wurtzite (B4) ZnO with a bare (10$\bar{1}$0) surface, surface Zn atom (bonded to 3 O, and to N of the adsorbate; 0.1 Å above the adsorbate-free surface's top heavy atom; one of 2 alike) beside the adsorbed product of the step Hf(NEtMe)4 → Hf(NEtMe)3* + NEtMe*, adsorption density 0.75 nm⁻²
functional: PBEsol ΔSCF on r2SCAN+rVV10 geometries
remark: its lab check passed, but had no case like this; its calibration, in a metal, may not carry over; the product may have lower forms
core-level Zn 2p3/2 binding energy (from the vacuum level of the adsorbate-free surface, calibrated to one measured line): 1025.99 eV

a-InGaZnO$_4$ (6.9 OH/nm²), surface Zn atom (bonded to 4 O; 2.5 Å below the adsorbate-free surface's top heavy atom) beside the adsorbed product of the step O-H* + AlMe3 → O-AlMe2* + CH4, adsorption density 0.86 nm⁻²
functional: r2SCAN ΔSCF on r2SCAN+rVV10 geometries
remark: its lab check passed, but had no case like this; one small patch, and a learned potential made the glass; the surface is metastable, as it has a lower form; its calibration, in a metal, may not carry over; the product may have lower forms
core-level Zn 2p3/2 binding energy (from the vacuum level of the adsorbate-free surface, calibrated to one measured line): 1026.01 eV